First-principles data

Compound, Space group, Theory, Average distance from the Eu site to its 6 nearest neighbors [angstrom]
In2Ni2Eu, C2/m, DFT (PBEsol), 2.997